Calculated properties

[HSE] B substituting for the C atom at a dangling-bond site (three Si back bonds) near the interface between SiO2 and the polar faces of 4H-SiC, 1.0 Å into the 4H-SiC from interface 2, the C face, (000-1), of 4H-SiC against SiO2 (remark: one site in one model; this method missed its lab check): transition level above valence band of 4H-SiC (+1/0) = 0.07 eV, transition level above valence band of 4H-SiC (0/-1) = 2.22 eV